{"formula": "InGaZnO4 (amorphous, low density, 5.24 g/cm³)", "case": "Zn atom (bonded to 4 O; 2.38 Å from the defect) at an O vacancy holding two H (charge +2; as one H on metal and a hydroxyl; the missing O was bonded to 2 Ga and 1 Zn; nearest metals Ga at 1.8 Å, Zn at 2.0 Å, Ga at 2.7 Å, Zn at 3.1 Å and Zn at 3.6 Å)", "xc": "DFT (r2SCAN)", "remark": "not checked against measurements; a learned potential made the glass; without the cell's charged background, about 0.2 eV higher per unit of positive charge; with the core hole its sign may differ", "initial-state Zn 1s binding-energy shift (relative to its element's mean in the defect-free film) [eV]": 0.31, "initial-state Zn 1s binding-energy shift (relative to the same atom without the defect) [eV]": 0.69}